binary-encounter-Bethe (BEB) theory on G0W0 levels//ωB97X-D3(BJ) predicts that gaseous GaCl(NEtMe) (name: chloro(ethylmethylamido)gallium) (remark: not checked against measurements) has an ionization rate constant Kiz for Maxwellian electrons at Te = 2 eV of 6e-16 m³/s, an ionization rate constant Kiz for Maxwellian electrons at Te = 3 eV of 4.3e-15 m³/s, an ionization rate constant Kiz for Maxwellian electrons at Te = 5 eV of 2.6e-14 m³/s and an ionization rate constant Kiz for Maxwellian electrons at Te = 10 eV of 1.3e-13 m³/s.